| crystal | case | theory | bond distance between Al and F [Å] | Al–O_OH distance [Å] | shortest Al–O(aqua) bond length [Å] | maximum Al–O distance to coordinated water [Å] |
|---|---|---|---|---|---|---|
| uncharged aqueous species [AlF₂(OH)(H₂O)₃] | singlet with an octahedral ligand arrangement | B3LYP-D4/C-PCM with no outer waters | 1.767 | 1.802 | 2.016 | 2.050 |